First-principles data

When Al substituting for Y in cubic yttria (charge +2, spin 1, on the Y site with 6 O at a mean 2.28 Å, about C2 symmetry, nucleus: Y with 6 O at 2.22 to 2.48 Å, 2.34 Å from the atom with the most spin, mean of 2 alike) is calculated with HSE06 hybrid DFT (remark: the isotropic part lacks core polarization), the isotropic ⁸⁹Y hyperfine coupling a is 2.71 MHz and the axial ⁸⁹Y hyperfine coupling b (A∥ = a + 2b) is 0.11 MHz.